We ran PBE0@PBE on wurtzite lithium fluoride (ε_biax = -2% in the (11-20) plane) and found that its calculated energy gap is 10.68 eV. Measurements on unstrained LiF (rock salt, Fm-3m) find a band gap of 13.7 eV (mostly low-temperature values).